Crystal & Symmetry & Theory & Result \\
\hline
BaEu$_{3}$Zn$_{2}$ & P4mm & DFT-HSE06 & elastic constant C13 8.38 GPa; elastic constant C33 30.71 GPa; elastic constant C44 12.23 GPa; largest spin moment on one atom 7.102 μB; Poisson's ratio (Hill average) 0.189; longitudinal speed of sound in a polycrystal 2.577 km/s \\
Ca2Ag & I4/mmm & DFT-PBEsol & elastic constant C13 20.16 GPa; elastic constant C33 41.86 GPa; elastic constant C44 16.79 GPa; Drude plasma energy (mean over directions) 4.694 eV; Drude plasma energy (in the basal plane) 4.646 eV; Drude plasma energy (along c) 4.789 eV \\
Y$_{2}$SbTe & P4/mmm & DFT-HSE06 & elastic constant C13 16.26 GPa; elastic constant C33 171.7 GPa; elastic constant C44 24.59 GPa; Poisson's ratio (Hill average) 0.254; longitudinal speed of sound in a polycrystal 4.421 km/s; transverse speed of sound in a polycrystal 2.541 km/s \\
ZrTiPd & I4mm & DFT-PBEsol & elastic constant C13 132.1 GPa; elastic constant C33 152.3 GPa; elastic constant C44 72.80 GPa; Drude plasma energy (mean over directions) 4.071 eV; Drude plasma energy (in the basal plane) 4.246 eV; Drude plasma energy (along c) 3.696 eV \\
LaCu$_{3}$ & R$\bar{3}$m & DFT-PBEsol & elastic constant C13 53.14 GPa; elastic constant C33 121.9 GPa; elastic constant C44 21.12 GPa; Drude plasma energy (mean over directions) 4.587 eV; Drude plasma energy (in the basal plane) 5.170 eV; Drude plasma energy (along c) 3.110 eV \\
CsCu$_{3}$Se$_{2}$ & P$\bar{3}$m1 & DFT-PBEsol & elastic constant C13 14.47 GPa; elastic constant C33 20.42 GPa; elastic constant C44 16.41 GPa; Poisson's ratio (Hill average) 0.284; longitudinal speed of sound in a polycrystal 2.596 km/s; transverse speed of sound in a polycrystal 1.426 km/s \\
Mn5Ge & P-3m1 & DFT-PBEsol & elastic constant C13 94.30 GPa; elastic constant C33 370.8 GPa; elastic constant C44 53.39 GPa; largest spin moment on one atom 2.143 μB; Poisson's ratio (Hill average) 0.369; longitudinal speed of sound in a polycrystal 5.481 km/s \\
Ga$_{2}$AlP$_{2}$As & I$\bar{4}$m2 & DFT-PBEsol & elastic constant C13 58.62 GPa; elastic constant C33 122.5 GPa; elastic constant C44 60.02 GPa; Poisson's ratio (Hill average) 0.255; Vickers hardness (empirical estimate) 7.118 GPa; longitudinal speed of sound in a polycrystal 5.994 km/s \\